low-density amorphous InGaZnO$_4$ (5.53 g/cm³), O atom (bonded to 1 In, 1 Ga and 1 Zn at 1.85 to 2.09 Å), undefected host, quenched structure no. 2 | LAK on r²SCAN geometries (remark: such values missed their lab check; a learned potential made the glass) | quadrupole coupling C_Q of ¹⁷O: 4.08 MHz